r²SCAN predicts that Y3ZrO6 (R-3) has a ΔHf of -3.68 eV per atom.

r²SCAN predicts that Ti4Ni2P3 (Amm2) has a density of 5.67 g/cm3, a decomposition energy (negative if stable) of 15 meV/atom, a cohesive energy (E_coh) of 5.37 eV per atom and a N(EF) of 0.55 per eV per atom.

r²SCAN gives MgTi5N6 (C2/m) a magnetic moment per atom of 0.00 μ_B/atom.

HSE gives Ca3Si2P4 (P21/c) a calculated band gap of 1.53 eV.

r2SCAN+rVV10 gives TiAsTe (Immm) a magnetic moment per atom of 0.00 μ_B/atom.

HSE gives Cs2SnS3 (C2/m) a calculated direct band gap of 3.51 eV and a calculated Eg^SOC of 3.51 eV.

r²SCAN predicts that Zr5InBi3 (P63/mcm) has a volume of 23.1 Å3/atom.

HSE predicts that NaCaRhH6 (F-43m) has a calculated direct band gap of 4.75 eV.